PBEsol+DMFT gives HfNbSiN in R3m a largest persistent d-electron local moment in the paramagnet of 0.052 Bohr magnetons, a maximum short-time (τ = 0) d-shell moment of 1.689 Bohr magnetons and a m*/m_band of 1.051. GGA-PBEsol predicts that MnSi2 (manganese disilicide) in P4/mmm, no. 123 has a heat of formation of -0.43 eV/atom. SCAN gives MgRh2PtB in P4/mmm a D(E) averaged from about 0.2 eV below to about 0.2 eV above EF of 0.655 states/eV per atom. r²SCAN predicts that CaPdCuGe2 in I-4m2, no. 119 has a D(E) averaged from about 0.2 eV below to about 0.2 eV above EF of 0.431 states/eV per atom, a direction-averaged ωp of 5.712 eV, a free-carrier plasma energy in the ab plane of 5.284 eV, a c-axis unscreened plasma energy of 6.483 eV, a direction-averaged ρλ of 11.61 10⁻¹⁶ Ω m² and a basal-plane ρλ of 12.62 10⁻¹⁶ Ω m². HISS predicts that RbBiIn2I6 in R3, no. 146 has a theoretical minimum direct energy gap of 2.755 eV, a GH of 1.71 GPa, an E_VRH of 4.86 GPa, a second-order elastic constant C11 of 12.72 GPa, a second-order elastic constant C12 of 11.14 GPa and a second-order elastic constant C13 of 8.97 GPa. PET-OMAD-S (machine-learned potential) predicts that Mg3SeS2 in Cmcm, no. 63 has an alloy formation enthalpy from the P63/mmc parent compounds MgSe and MgS of 9.289 meV atom⁻¹. BLYP predicts that LiO (lithium peroxide) in P42/mnm, no. 136 (+1.6% [100] uniaxial strain) has a strain energy per atom of 0.098 meV atom⁻¹ and a uniaxial tensile stress (negative in compression) of 0.265 GPa. GGA-PBEsol gives WO3 in P4/nmm (-3.6% biaxial strain in the (100) plane) (remark: doubtful: the cell's symmetry or starting geometry may have kept it from a lower structure) a frequency of the highest optical mode at Γ in the computed cell of 1060 1/cm, a strain energy per atom of 45.97 meV atom⁻¹ and an average in-plane stress (tensile positive) of -6.499 GPa. GGA-PBEsol predicts that In5NAs3Sb in R3m, no. 160 (P = 0.5 GPa) has a D(E) averaged from about 0.2 eV below to about 0.2 eV above EF of 0.098 states/eV per atom. PET-OMAD-S (machine-learned potential) gives MgBeZn2Se4 in R3m, no. 160 (remark: without LO-TO splitting) a highest optical phonon frequency at Γ of 520 1/cm. revTPSS gives HfCu2Si2 in I4/mmm, no. 139 (remark: doubtful: it includes the strain energy of another functional's geometry) a heat of formation of -0.45 eV/atom. BLYP predicts that ZnTaNO2 in I4/mcm, no. 140 (remark: doubtful: it includes the strain energy of another functional's geometry) has a heat of formation of -1.43 eV/atom. revTPSS predicts that TaRuO4 in Cmmm has a magnetic moment per atom of 0.16 μB/atom. HSE predicts that β-boron oxide in Cmc21, no. 36 has a theoretical VBM–CBM gap of 10.65 eV. When B2O3 (phase not stated) is measured, the band gap is 9.0 eV. GGA-PBEsol predicts that Ba2Rh2Zn in R-3m has a theoretical VBM–CBM gap of 0.00 eV. GGA-PBEsol predicts that Ca2AlBiO6 in R3, no. 146 has an average electron effective mass of 0.55 mₑ. GGA-PBEsol gives Al2In2N2PAs in Pmm2, no. 25 an average volume per atom of 17.6 A^3/atom. WC predicts that WRhCu2 in P4/mmm, no. 123 has a heat of formation of 0.32 eV/atom. GGA-PBEsol predicts that MoVSi2 in P2/m, no. 10 has a bulk modulus K of 199 GPa. SCAN+rVV10 predicts that GaIn3PAs3 in Cm has a heat of formation of -0.30 eV/atom. r²SCAN gives chalcopyrite cadmium germanium arsenide in I-42d, no. 122 (remark: doubtful: the gap is so narrow that the bands may be crossed or inverted) a theoretical minimum direct energy gap of 0.103 eV. Measurements on it find a band gap of 0.55 eV (chalcopyrite). r2SCAN+SOC predicts that Ti3TaAl4 in C2/m, no. 12 has an average volume per atom of 16.1 A^3/atom. PET-OMat-S (machine-learned potential) gives Nb3Rh in Pm-3n (+1% uniaxial strain along [110]) (remark: without LO-TO splitting) a highest optical phonon frequency at Γ of 294 1/cm. r2SCAN-L predicts that Cs3RbAu2P2 in Pm, no. 6 (-3% biaxial strain parallel to (001)) has an average volume per atom of 33.4 A^3/atom. GGA-PBEsol gives KPt2As2 in I4/mmm a heat of formation of -0.38 eV/atom. DFT-LDA predicts that ZrPd2O6 in P-31m, no. 162 has a harmonic average of the effective mass of holes over crystal directions of 1.404 mₑ. GGA-PBEsol gives BaSr in P-6m2, no. 187 a lattice constant a of 4.244 Å, a lattice parameter c of 7.032 Å, a D_calc of 3.405 g cm⁻³ and an average nearest-neighbor distance of 4.244 Å. GGA-PBEsol gives Y3Rh2Ag in P4/mmm, no. 123 (remark: without LO-TO splitting) a highest optical phonon frequency at Γ of 192 1/cm. HSE12 predicts that InGa5P3As3 in P3m1, no. 156 has a theoretical minimum direct energy gap of 1.357 eV. r²SCAN predicts that Cs2HgSnSe4 in I-4 has an average electron effective mass of 0.35 mₑ. PET-OMat-S (machine-learned potential) predicts that Rb2LiTeH in P4/mmm, no. 123 has a heat of formation of -0.53 eV/atom. SCAN predicts that Al2NP in Pmc21 (-1.5% uniaxial strain along [010]) has a theoretical minimum direct energy gap of 1.232 eV.